Compound  Functional  Result
CH<sub>3</sub>CH<sub>2</sub>C adsorbed on the Al-terminated Al<sub>3</sub>Ti(110) surface  rev-vdW-DF2  nearest-neighbour C_ads–Al_surf distance 2.00 Å; nearest-neighbour C_ads–Ti_surf distance 2.07 Å; r(C–C) within the adsorbate 1.53 Å; largest C-H bond length inside the adsorbate 1.11 Å
CH3C(CH)O adsorbed on Al-terminated RuAl(100)  rev-vdW-DF2  nearest-neighbour C_ads–Al_surf distance 1.96 Å; nearest-neighbour O_ads–Al_surf distance 1.78 Å; C–H bond length in the adsorbate 1.10 Å; longest C-C bond length in the adsorbate 1.50 Å; C–O bond length in the adsorbate 1.35 Å
CH<sub>2</sub>CHCHC on Al-terminated θ-CuAl<sub>2</sub>(001)  rev-vdW-DF2  nearest-neighbour C_ads–Al_surf distance 1.97 Å; longest C-C bond length in the adsorbate 1.46 Å; largest C-H bond length inside the adsorbate 1.11 Å
CH<sub>2</sub>OH adsorbed on the Al-terminated Al<sub>3</sub>Ta(110) surface  rev-vdW-DF2  nearest-neighbour C_ads–Al_surf distance 2.05 Å; nearest-neighbour O_ads–Al_surf distance 1.94 Å; C–H bond length in the adsorbate 1.10 Å; C–O bond length in the adsorbate 1.51 Å; O–H bond length in the adsorbate 0.98 Å